With r2SCAN, with a whole hole, we obtain for Cs2(NO3)Br in Imm2, No. 44 (element: N, hole: whole) a N K-edge E0 (first inflection, FCH) of 404.2 eV, a position of the first N K-edge XANES peak (full core hole) of 404.5 eV, a full-core-hole (FCH) N 1s photoabsorption cross section at the lowest-energy peak of 6.459 Mb and a N K-edge XAS energy at maximum intensity, E_max (FCH) of 404.5 eV.
With DFT (r2SCAN), we obtain for Cu2MgTiS4 in I-4 a density of 3.47 g/cc and a cohesion energy of 4.31 eV/atom.
Calculations on a LaY3Rh3PtSbTe3(0001) slab in P6_3mc, No. 186 with r2SCAN+rVV10 yield a specific surface energy of 1.3 J/m².
With DFT (r2SCAN), we obtain for Sc2NbVIr4Sb4 in I-4, No. 82 a density of 10.35 g/cc, a formation energy with respect to competing phases of -5 meV atom⁻¹ and a cohesion energy of 5.69 eV/atom.